First-principles data

Crystal  Case  Theory  Remark  Result
a-InGaZnO4 (low density, 5.24 g/cc)  O atom (neighbours Ga at 1.84 Å (which has 4 O), Ga at 1.85 Å (4 O), In at 2.16 Å (5 O); 2.94 Å from the defect) at an O vacancy (charge 0; the missing O was bonded to 2 Ga and 1 Zn; nearest metals Zn at 1.4 Å, Ga at 1.7 Å, Ga at 2.8 Å, Ga at 3.6 Å and In at 3.7 Å)  HSE06 on r²SCAN geometries  such values missed their lab check; a learned potential made the glass  ¹⁷O quadrupolar coupling constant C_Q 5.89 MHz; asymmetry parameter of the nuclear quadrupole interaction 0.43
a-InGaZnO (In:Ga:Zn = 4:2:3)  O atom (bonded to 2 In and 2 Zn; 3.64 Å from the defect) at interstitial H (charge -1; as a hydroxyl; nearest metals In at 2.6 Å, In at 2.7 Å, In at 3.0 Å, Zn at 3.0 Å and In at 3.2 Å)  LAK on r²SCAN geometries  such values missed their lab check; a learned potential made the glass; metals trap two of the electrons, and in HSE06 such forms are almost never as stable as charge +1  ¹⁷O quadrupolar coupling constant C_Q 1.47 MHz
a-InGaZnO (In:Ga:Zn = 5:1:6)  O atom (bonded to 2 In and 2 Zn at 1.99 to 2.19 Å), defect-free quenched configuration #4  HSE06 on r²SCAN geometries  such values missed their lab check; a learned potential made the glass  ¹⁷O quadrupolar coupling constant C_Q 3.08 MHz
amorphous In-Zn oxide (In:Zn = 1:3)  O atom (bonded to 1 In and 3 Zn; 3.74 Å from the defect) at interstitial H (charge -1; as H on metal; nearest metals Zn at 1.6 Å, Zn at 1.7 Å, Zn at 2.6 Å, Zn at 2.6 Å and Zn at 2.8 Å)  r2SCAN meta-GGA  such values missed their lab check; a learned potential made the glass; usually not the lowest form at this charge; includes a lasting rearrangement of the glass  ¹⁷O quadrupolar coupling constant C_Q -4.08 MHz; asymmetry parameter of the nuclear quadrupole interaction 0.24
a-InGaZnO (In:Ga:Zn = 2:1:2)  O atom (bonded to 3 In and 1 Zn; 2.69 Å from the defect) at an O vacancy holding one H (charge -1; as H on metal; the missing O was bonded to 1 In, 1 Ga and 1 Zn; nearest metals Ga at 1.9 Å, Zn at 1.9 Å, In at 2.2 Å, In at 3.5 Å and Ga at 3.5 Å)  HSE06 on r²SCAN geometries  such values missed their lab check; a learned potential made the glass; it may ionize in a larger cell; metals trap two of the electrons, and in HSE06 such forms are almost never as stable as charge +1  ¹⁷O quadrupolar coupling constant C_Q 1.74 MHz
a-InGaZnO (In:Ga:Zn = 1:1:2)  O atom (bonded to 1 In, 1 Ga and 1 Zn at 1.83 to 2.12 Å), defect-free quenched configuration #5  r2SCAN meta-GGA  such values missed their lab check; a learned potential made the glass  ¹⁷O quadrupolar coupling constant C_Q 5.65 MHz; asymmetry parameter of the nuclear quadrupole interaction 0.24